First-principles data

crystal & case & functional & remark & intrinsic coercive field for forward switching, from the steepest slope of the energy path [MV/cm] & E$_c$ (intrinsic, max. path slope, backward) [MV/cm] \\
\hline
wurtzite AlN co-doped with Hf on 8.33% of cation sites and C on 8.33% of anion sites & 0 GPa, one Al$_{44}$Hf$_4$C$_4$N$_{44}$ quasirandom supercell, spatially uniform +P to −P switching through P6_3/mmc & PBEsol & the same calculation in r2SCAN+rVV10 missed its lab check; real films switch at far lower fields & 22.4 & 19.8 \\
polar orthorhombic (Pca21) Hf0.5Zr0.5O2 with Zn on 3.12% of the cation sites and compensating vacancies on 1.56% of the O sites & stress-free, one quasi-random Zr16Hf15ZnO63 cell, uniform polarization reversal through the tetragonal structure & LDA & the same calculation in r2SCAN+rVV10 missed its lab check; real films switch at far lower fields & 10.5 & 9.4 \\